Calculated properties

α-cristobalite SiO2(101) with 4.9 single silanols per nm², band of the antisymmetric deformation of CH3 bonded to Si (4 modes per cell) at the reacting site after the step O-H* + SiMe3(NC4H8) → O-SiMe2(NC4H8)* + CH4, 1.6 nm² cell by PBEsol (remark: not checked against measurements; the product may have lower forms; rough, from few k-points) → in-plane infrared intensity I$_x$ + I$_y$ per cell 8.4 km/mol
β-Si$_3$N$_4$(0001) with 6.0 NH$_2$/nm² and 6.0 NH/nm², band of the Si-N stretch of NH bonded to Ru and Si (one mode per cell) at the reacting site after the step N-H* + RuCp2 → N-Ru(C5H5)* + CpH, 1.5 nm² per periodic cell by r²SCAN+rVV10 (remark: not checked against measurements; the product may have lower forms) → out-of-plane IR intensity per cell 46 km/mol
clean Si(001)-2×1, band of the antisymmetric Ge-Si stretch of Si bonded to two Cl and two Ge (mixed with the skeletal bend at Si bonded to two Cl and two Ge; one mode per cell) at the reacting site after the step SiCl2(g) → SiCl2* (at neighbouring atoms of two dimers in one row (bare Ge and bare Ge)), 2.4 nm² cell by rev-vdW-DF2 (remark: not checked against measurements; the product may have lower forms) → out-of-plane IR intensity per cell 0.4 km/mol
pristine Ru(0001) slab, band of the antisymmetric deformation of CH3 bonded to Ru and Si (mixed with the antisymmetric deformation of CH3 bonded to Si; the higher in wavenumber of 2 such; 2 modes per cell) at the reacting site after the step SiHMe3 → SiMe3* + H*, 1.0 nm² per periodic cell by r²SCAN+rVV10 (remark: not checked against measurements; the product may have lower forms) → out-of-plane IR intensity per cell 0.3 km/mol
hydroxyl-terminated monoclinic HfO$_2$(-111) with 2.3 terminal and 2.3 bridged OH per nm², band of the O-H stretch of hydrogen-bonded OH bonded to two Hf (2 modes per cell) at the reacting site before the step O-H* + Si(nPr)Cl3 → O-Si(nPr)Cl2* + HCl, 1.3 nm² per periodic cell by r²SCAN+rVV10 (remark: not checked against measurements) → out-of-plane IR intensity per cell 75 km/mol